Within r2SCAN, Fe5CoB2 [Pmn21] is found to have a G-modulus of 96 GPa and a Young's modulus of 250 GPa.

Cu₃Ga₃Al [P3̄m1, No. 164] was studied in PBEsol, where its G-modulus equals 37 GPa and its Young's modulus equals 99 GPa.

Tl₂Au₄S₃ [Pmmn, No. 59] was studied in r2SCAN, where its G-modulus equals 10 GPa and its Young's modulus equals 26 GPa.

Sr2CaHgB4O10 [P-1] was studied in r2SCAN, where its G-modulus equals 28 GPa and its Young's modulus equals 76 GPa.

Within r2SCAN, Sn₇As₆Te [R3̄, No. 148] is found to have a G-modulus of 35 GPa and a Young's modulus of 89 GPa.

Within r2SCAN, HfNb₂C₃ [P4/nmm, No. 129] is found to have a G-modulus of 210 GPa and a Young's modulus of 506 GPa.

Be₂PF [R3̄m, No. 166] was studied in r2SCAN+rVV10, where its G-modulus equals 61 GPa and its Young's modulus equals 150 GPa.

V3Cr3GaGe [Ia-3] was studied in r2SCAN, where its G-modulus equals 99 GPa and its Young's modulus equals 229 GPa.

Within r2SCAN, Fe₂PtSe₉ [P2₁, No. 4] is found to have a G-modulus of 31 GPa and a Young's modulus of 76 GPa.

Ti₄Be₅Si₃ [P2, No. 3] was studied in r2SCAN, where its G-modulus equals 150 GPa and its Young's modulus equals 340 GPa.

Within r2SCAN+U, CsCuO [P2₁/c, No. 14] is found to have a G-modulus of 8 GPa and a Young's modulus of 23 GPa.

CaPb₃Se₃S [Pm3̄m, No. 221] was studied in r2SCAN+rVV10, where its G-modulus equals 31 GPa and its Young's modulus equals 79 GPa.

C₁₂H₁₄BN [P1, No. 1] was studied in r2SCAN+D4, where its G-modulus equals 3 GPa and its Young's modulus equals 8 GPa.

Within r2SCAN, Ca₂ScTaO₆ [P1̄, No. 2] is found to have a G-modulus of 97 GPa and a Young's modulus of 243 GPa.

lithium disilicate [P2₁/c, No. 14] was studied in r2SCAN, where its G-modulus equals 43 GPa and its Young's modulus equals 102 GPa. When Li2Si2O5 (amorphous) is measured, the shear modulus is 30 GPa and the Young's modulus is 81.1 GPa.

Within r2SCAN+rVV10, CsGa₂SbTe₂ [P4̄m2, No. 115] is found to have a G-modulus of 20 GPa and a Young's modulus of 49 GPa.